Simulation summary

BaGaAu$_{4}$ intermetallic [P6/mmm, #191] / PET-OMAD-S (machine-learned potential) (remark: doubtful: the cell and its end members may not have kept one structure) / formation energy referenced to the P6/mmm phases of BaGa$_{5}$ and BaAu$_{5}$: -44.88 meV/atom
platinum palladium silicide PtPdSi$_{2}$ [Pmn2$_{1}$, #31], (100) surface, t$_{film}$ = 3.5 Å / DFT-PBEsol / E$_{surf}$: 1.4 J m⁻²
barium antimonide BaSb$_{2}$ [C2/m, #12], (010) surface, t$_{film}$ = 5.1 Å / DFT-PBE / workfunction: 3.8 eV
tantalum tungsten nitride TaW$_{2}$N$_{3}$ [P-6m2, #187], $\mathrm{V_{N}}^{0}$ center (next to 6 W), 24 atoms per supercell / DFT-PBE / N(E) within ~0.4 eV of E$_{F}$: 0.295 states/eV per atom